ωB97M-V//ωB97X-D3(BJ) run on ligand-exchange pathway from AlF₃ + SnCl₄ to AlClF₂ + SnCl₃F in the gas phase (remark: not checked against measurements) finished: enthalpy change from reactants to products at 298 K = 52.9 kJ/mol, ΔGr at 1 bar and 100 °C = 44.1 kJ/mol, ΔGr at 1 bar and 200 °C = 41.5 kJ/mol, ΔGr at 1 bar and 300 °C = 39.0 kJ/mol, ΔGr at 1 bar and 400 °C = 36.3 kJ/mol